* bare CoSi2(111), ending in a Si-Co-Si trilayer, ordered monolayer of the thiol C18H38S (R-SH → RS* + ½ H2, R = octadecyl): r2SCAN+rVV10 on rev-vdW-DF2 geometries (remark: this kind of calculation missed its lab check) packing density with the lowest energy per molecule (out of 3.28, 4.1 and 5.47) 3.28 molecules/nm²
* free-standing (101) slab of tetragonal (P42/nmc) ZrO2 with 6 cation layers, indexed on a 3.6 × 3.6 × 5.2 Å cell, bare, doped with 1 N for O and 1 F for O per 45 Å² cell, dopants in the outermost cation layer: r2SCAN+rVV10 (remark: not checked against measurements) mean change on doping in the bond vectors of cation layer 1 (counted from the face near the dopants) 0.20 Å, mean change on doping in the bond vectors of cation layer 2 (counted from the face near the dopants) 0.07 Å, mean change on doping in the bond vectors of cation layer 3 (counted from the face near the dopants) 0.02 Å, mean change on doping in the bond vectors of cation layer 4 (counted from the face near the dopants) 0.01 Å, mean change on doping in the bond vectors of cation layer 5 (counted from the face near the dopants) 0.00 Å, mean change on doping in the bond vectors of cation layer 6 (counted from the face near the dopants) 0.01 Å
* supported Fe cluster of 6 atoms on α-SiO2(101) (cristobalite) with 4.9 single SiOH/nm², putative global minimum, unreacted with the surface: r2SCAN+rVV10 (remark: this method missed its lab check; may include a change of the surface itself; rests on an intact structure that is metastable against reacting with the surface) binding energy per atom against isolated adatoms (positive if bound) 1.86 eV, energy to detach one atom as an isolated adatom 2.85 eV, energy per atom relative to the bulk metal 2.22 eV, binding energy per atom against free atoms (positive if bound) 2.67 eV, energy to split into adsorbed clusters of 4 and 2 atoms 4.35 eV, energy to split into adsorbed clusters of 3 and 3 atoms 4.70 eV
* CF3C(O)2CHC(CF3)O* dissociation to CF3C(O)2CC(CF3)O* + H* at the (100) surface of iridium: harmonic transition-state theory on RPBE//rev-vdW-DF2 log10 of the forward rate constant in s⁻¹ (200 °C) 8.1, log10 of the forward rate constant in s⁻¹ (300 °C) 8.9, log10 of the forward rate constant in s⁻¹ (400 °C) 9.6, log10 of the backward rate constant in s⁻¹ (300 °C, per site at unit coverages) 6.2
* rhombohedral AlF3, Nb_Al defect, chemical potentials referenced to the elemental phases: r2SCAN with HSE06 band edges (remark: not checked against measurements) formation energy with Fermi level in mid gap 3.65 eV, most stable charge with Fermi level in mid gap 1 e
* amorphous As2Se3, reaction Se-Se + H2O → Se-OH + H-Se of one molecule with one Se-Se bond, mean over 3 typical bonds: PBE0-D3(BJ) on r2SCAN+rVV10 geometries (remark: the same calculation in r2SCAN+rVV10 missed its lab check on reaction energies; a learned potential made the glass; many such bonds gave no path) reaction energy (from the free gas and the empty glass, negative if favourable) 1.16 eV
* W(110), with half a layer of O in threefold hollows (2×1), O atom (in CH3O; bonded to C, and to 3 W of the surface) of the adsorbed product of the step MeOH → OMe* + H* (MeOH dissociates at a bond to H), coverage 0.88 per nm²: r2SCAN ΔSCF on r2SCAN+rVV10 geometries (remark: not checked against measurements; the product may have lower forms) core-level O 1s binding-energy shift (relative to O bonded to H and C in gaseous MeOH, after adding the adsorbate-free surface's work function) -1.74 eV, initial-state part of the O 1s shift (relative to O bonded to H and C in gaseous MeOH, after adding the adsorbate-free surface's work function) 2.74 eV, final-state (screening) part of the O 1s shift (relative to O bonded to H and C in gaseous MeOH, after adding the adsorbate-free surface's work function) -4.48 eV
* alpha-quartz GeO2, S_O defect, spin-polarized, total moment 1 μB at charge state +1 and 0 μB at charge state 0: r²SCAN (remark: the same atoms are lower as another defect; such energies were too low in their lab check) vertical emission energy if radiative (electron capture at charge +1) 2.50 eV, vertical photoionization energy (electron release from charge 0) 4.19 eV, vertical photoionization energy (hole release from charge +1) 1.71 eV
* monoclinic HfO2 (P21/c), Re on Hf's site: DD-RSH-CAM distance from the Re atom to its nearest neighbour, O (charge -5) 2.08 Å, displacement of the Re atom from the lattice site (charge -5) 0.62 Å
* Si-I, Te_Si–Ge_Si center, spin-polarized, total moment 0 μB at charge state +2 and 1 μB at charge state +1: HISS (remark: such barriers missed their lab check, and real ones can be far lower) Marcus capture barrier (electron capture at charge +2) 1.21 eV
* β-Si3N4 (0001) facet functionalized with NH2 at 6.0/nm² and NH at 6.0/nm², Co atom (in C2CoNO3; bonded to N and 2 C, and to N of the surface) of the adsorbed product of the step Co(CO)3(NO) → Co(CO)2(NO)* + CO, 0.67 nm⁻² coverage: r2SCAN ΔSCF on r2SCAN+rVV10 geometries (remark: not checked against measurements; the product may have lower forms; less sure, as electrons probably drifted into a level that the hole pulls down; less sure for a transition metal in a compound) core-level Co 2p3/2 binding-energy shift (relative to Co bonded to N and 3 C in gaseous Co(CO)3(NO)) -3.14 eV, final-state (screening) part of the Co 2p3/2 shift (relative to Co bonded to N and 3 C in gaseous Co(CO)3(NO)) -0.92 eV
* ordered Hf0.5Zr0.5O2 (No. 7), V_O–W_Hf center, polar orthorhombic phase, Hf and Zr in alternate (001) planes, charge +1, spin 1/2, on the O site with 2 Hf and 2 Zr at a mean 2.19 Å, about C1 symmetry, nucleus: O with 1 W at 2.03 Å, 1 Zr at 2.11 Å and 1 Hf at 2.12 Å, 2.03 Å from the atom with the most spin: PBEsol on HSE06 geometries isotropic ¹⁷O hyperfine coupling a 2.73 MHz, axial ¹⁷O hyperfine coupling b (A∥ = a + 2b) -2.65 MHz, quadrupole coupling eQVzz/h of ¹⁷O -2.49 MHz, net spin on the atom (in its Voronoi cell) 0.022 electrons
* the aqueous cleavage of the Sc-O bond of ScCl2(H2O)-OSc(OH)2(H2O) (a cluster model of Sc2O3) by HF2⁻, 3 further explicit waters, etchant at 1 mol/L, an alternative to the lowest path found, a path on which the metal first binds the new group: ωB97M-V/SMD//B3LYP-D4 (remark: this method missed its lab check; the metal has fewer neighbors than in many solids, so may react far more easily than its film; the metal may hold too few waters; ωB97M-V's barriers on metals are below measured ones; forms with a further bridge, which can be much lower, were left out) Gibbs energy barrier at 25 °C (largest rise from the reactants or any minimum reached first) 56.1 kJ/mol
* amorphous SnO2, reaction Sn-O + HCl → Sn-Cl + H-O of one molecule with one Sn-O bond, at one 2.22 Å bond picked as typical, with the attacked Sn bonded to 7 O, and the leaving O to 3 Sn at angles of 113° and 139° to the bond, in the product: r2SCAN+rVV10 (remark: a learned potential made the glass; other bonds change too; the molecule falls apart with no barrier; the attacked bond doesn't fully break) distance from the attacked Sn to the leaving O 2.33 Å, distance from the attacked Sn to the molecule's Cl 2.62 Å, distance from the molecule's Cl to the transferred H 3.52 Å, distance from the leaving O to the transferred H 0.98 Å
* Cu substituting for Al at the coincidence interface of Al-terminated θ-CuAl2(001) with Ta-terminated WC-type TaN(0001), one antisite atom per 1.08 nm², matched at 3:15 surface cells, rotated by 15°, TaN strained by 0.1% and -3.7%: r²SCAN (remark: not checked against measurements; an idealized interface, with no sites tried inside the TaN; the host has moments that may be an artifact; the conductor would break within itself first; the fracture surfaces are metastable) free-surface segregation energy from a substitutional site in bulk CuAl2 (negative if bound) (antisite atom on the CuAl2 fracture surface) -1.10 eV
* hydrogen-covered AlN(0001), reaction N2H4(g) + H* → N2H3* + H2(g) (exchange with a surface group; the molecule's H atom bonds to the surface group's H atom, and the rest of the molecule stays on the surface) at a surface Al atom, three in four outer atoms covered by H, A = 1.00 nm²: transition-state theory on r2SCAN+rVV10 (remark: not checked against measurements) log10 of the rate constant of crossing the barrier in s⁻¹ (from the adsorbed state, 1100 °C) 11.5, log10 of the rate constant of crossing the barrier in s⁻¹ (from the adsorbed state, 1350 °C) 11.7, log10 of the rate constant of crossing the barrier in s⁻¹ (from the adsorbed state, 1600 °C) 12.0
* amorphous gallium-zinc oxide (5:1 Ga:Zn), Zn atom (bonded to 5 O at 1.95 to 2.49 Å), pristine structure from quench run 8: r²SCAN (remark: such values missed their lab check; a learned potential made the glass; the sign means little, as η is near 1) quadrupole coupling C_Q of ⁶⁷Zn 17.4 MHz, field-gradient asymmetry η 0.95
* amorphous indium-gallium oxide (2:1 In:Ga), O atom (bonded to 1 In and 2 Ga; 3.09 Å from the defect) at interstitial H (charge -1; as H on metal; nearest metals Ga at 1.6 Å, In at 2.5 Å, In at 2.8 Å, In at 3.0 Å and Ga at 3.2 Å): r²SCAN (remark: not checked against measurements; a learned potential made the glass; usually not the lowest form at this charge; without the cell's charged background, about 0.2 eV higher per unit of positive charge; with the core hole its sign may differ) initial-state O 1s binding-energy shift (relative to its element's mean in the defect-free film) 0.06 eV, initial-state O 1s binding-energy shift (relative to the same atom without the defect) -0.15 eV
* Ar/1H-MoSe2 (one Ar atom, free-standing monolayer, one top-side V_Se), saddle-point configuration for penetration: r2SCAN+rVV10 (remark: bonds of the sheet break open; new bonds form within the sheet) calculated gap between the filled and empty levels at Γ (in a periodic sheet of 80 atoms) 0.60 eV
* amorphous indium-gallium oxide (1:2 In:Ga), O atom (neighbours Ga at 1.91 Å (which has 4 O), Ga at 2.04 Å (5 O), In at 2.20 Å (6 O); 3.63 Å from the defect) at interstitial H (charge -1; as H on metal; nearest metals Ga at 1.7 Å, In at 2.1 Å, Ga at 2.5 Å, Ga at 3.1 Å and Ga at 3.4 Å): r2SCAN ΔSCF (remark: not checked against measurements; a learned potential made the glass; usually not the lowest form at this charge; without the cell's charged background, about 0.2 eV higher per unit of positive charge) core-level O 1s binding-energy shift (relative to its element's mean in the defect-free film) -0.86 eV
* bare wurtzite ZnO(10-10), ordered monolayer of the carboxylic acid C12H25NO2 (R-COOH → RCOO* + H*, R = 11-aminoundecyl, H* on a surface anion), 2.98 molecules per nm², 1 per cell: optB88-vdW on rev-vdW-DF2 geometries (remark: not checked against measurements) reaction energy per molecule (from the uncoated surface and the gas, negative if favourable) -3.73 eV
* sapphire (Al2O3), Fe_i defect, spin-polarized, total moment 1 μB at charge state -1 and 2 μB at charge state -2: HISS (remark: one charge is never the lowest (negative U); the spin is unsure; a lower electronic state was found; from an extrapolated curve; such values missed their lab check) relaxation energy (charge -2, from the geometry of charge -1) 2.80 eV
* gaseous ZrCl(OEt), name: chloro(ethoxo)zirconium: binary-encounter-Bethe (BEB) theory on G0W0 levels//ωB97X-D3(BJ) (remark: not checked against measurements; a ground state's spin is unsure) electron-impact ionization rate coefficient (Maxwellian electrons, kT = 2 eV) 1.3e-15 m³/s, electron-impact ionization rate coefficient (Maxwellian electrons, kT = 3 eV) 6.9e-15 m³/s, electron-impact ionization rate coefficient (Maxwellian electrons, kT = 5 eV) 3.3e-14 m³/s, electron-impact ionization rate coefficient (Maxwellian electrons, kT = 10 eV) 1.4e-13 m³/s
* O vacancy holding one H in amorphous In-La oxide (In:La = 5:1), 5 potential electron traps sampled, Fermi level at the conduction band bottom: DD-PBE0 (remark: a learned potential made the glass; not checked against measurements) share of sites whose stable charge is +1 100 %
* gaseous PbCl3, name: lead trichloride: binary-encounter-Bethe (BEB) theory on G0W0 levels//ωB97X-D3(BJ) (remark: not checked against measurements; too low, as an outer core shell is left out) total electron-impact ionization cross section at 100 eV 13.5 Å², total electron-impact ionization cross section at 200 eV 10.2 Å², total electron-impact ionization cross section at 500 eV 5.70 Å², total electron-impact ionization cross section at 1000 eV 3.39 Å²
* a bilayer of GaSe-type GaInSe2 (Se-Ga-In-Se from the bottom) sliding from AbbA BccB to AbbA CaaC stacking, sites lettered from the bottom, anions in capitals: optB86b-vdW (remark: not checked against measurements) lattice constant (fixed at the lone layer's) 3.893 Å, change in the electrostatic potential step (vacuum above minus below) 35.1 mV, switchable 2D polarization (half the magnitude of the change in the vertical dipole per area) 0.156 pC/m
* bare (111)-oriented aluminum surface, C atom (in CO; bonded to O, and to Al of the surface) of the adsorbed product of the step CCTBA → CO* + C11H10Co2O5* (CCTBA dissociates at its Co-C bond), 0.91 nm⁻² coverage: r2SCAN ΔSCF on r2SCAN+rVV10 geometries (remark: its lab check passed, but had no case like this; the product may have lower forms) core-level C 1s binding energy (from the Fermi level, calibrated to one measured line) 285.77 eV
* amorphous phase of In-Ga-Zn-O with 3:2:1 cation stoichiometry, In atom (neighbours O at 1.98, 2.09, 2.12, 2.20 and 2.29 Å; nearest metal Ga at 2.93 Å; 2.26 Å from the defect) at an O vacancy (charge +2; the missing O was bonded to 1 In, 2 Ga and 1 Zn; nearest metals In at 2.3 Å, Zn at 2.4 Å, Ga at 2.6 Å, Ga at 2.7 Å and Ga at 3.1 Å): r²SCAN (remark: not checked against measurements; a learned potential made the glass; without the cell's charged background, about 0.2 eV higher per unit of positive charge; with the core hole its sign may differ) initial-state In 1s binding-energy shift (relative to its element's mean in the defect-free film) 0.24 eV, initial-state In 1s binding-energy shift (relative to the same atom without the defect) 0.32 eV
* Ni3Al (No. 221), N interstitial migration, rate-limiting transition state for 3D diffusion, N with 3 Ni and 1 Al neighbors: r²SCAN (remark: run without spin, though r2SCAN would give the crystal moments) shortest N-Ni distance 1.72 Å, shortest N-Al distance 1.84 Å, distance of N from the nearest ideal Ni site 1.41 Å, length of N's hop 2.49 Å
* the gas-phase dissociative electron attachment e⁻ + Y(OH)(OEt)2 → Y(OH)(OEt)⁻ + OEt: B2GP-PLYP-D3(BJ)//ωB97X-D3(BJ) (remark: not checked against measurements; a structure keeps a stray imaginary mode) thermochemical threshold energy at 0 K 3.99 eV
* gaseous PMe2(NiPr2), name: (diisopropylamino)dimethylphosphine: ωB97X-D3(BJ) zero-point energy 7.431 eV
* W((CH3)3CN)2(N(CH3)2)2 adsorbed on Si-terminated tetragonal WSi2(112): rev-vdW-DF2 (remark: this method missed its lab check on binding energies) harmonic free energy of adsorption at 10 Pa (200 °C) -1.16 eV, harmonic free energy of adsorption at 10 Pa (300 °C) -0.76 eV, harmonic free energy of adsorption at 10 Pa (400 °C) -0.37 eV